Task: estimate the DFT (r2SCAN) result for a (4 0 $\bar{3}$)-oriented surface of Fe$_{8}$Co$_{2}$Si [No. 12].
Answer: work function 4.8 eV

Task: estimate the DFT (r2SCAN) result for a (10$\bar{1}$0)-oriented surface of HoMgGe [No. 189].
Answer: work function 3.1 eV

Q: What does DFT (r2SCAN) give for a (01$\bar{1}$5)-oriented surface of Ca$_{2}$Pd$_{3}$Ge [No. 166]?
A: The work function is 3.3 eV.

Q: What does DFT (r2SCAN) give for a (10$\bar{1}$2)-oriented surface of Zr$_{5}$Al$_{3}$N [No. 193]?
A: The work function is 4.0 eV.

Q: What does DFT (r2SCAN) give for a (1 0 1)-oriented surface of PrCoSbH [No. 129]?
A: The work function is 4.2 eV.

Task: estimate the DFT (r2SCAN) result for a (0 1 1)-oriented surface of Sc$_{6}$Rh$_{2}$Al [No. 71].
Answer: work function 3.9 eV

Q: What does DFT (r2SCAN) give for a (1 0 0)-oriented surface of MnGa$_{2}$ [No. 2]?
A: The work function is 4.5 eV.

Q: What does DFT (PBEsol) give for a (2 2 1)-oriented surface of Pd$_{13}$Al$_{2}$ [No. 2]?
A: The work function is 5.2 eV.

Q: What does DFT (r2SCAN) give for the (11-22) surface of ZrRu2 [P63/mmc]?
A: The work function is 4.2 eV.

Task: estimate the DFT (r2SCAN) result for a (1 1 1)-oriented surface of Mn$_{8}$Ni$_{9}$Al$_{18}$Sb [No. 12].
Answer: work function 4.4 eV

Task: estimate the DFT (r2SCAN) result for the (210) surface of V6GaSn [Pm-3].
Answer: work function 4.3 eV

Task: estimate the r²SCAN+rVV10 result for a (1 1 0)-oriented surface of Hf$_{2}$OsIr [No. 225].
Answer: work function 4.5 eV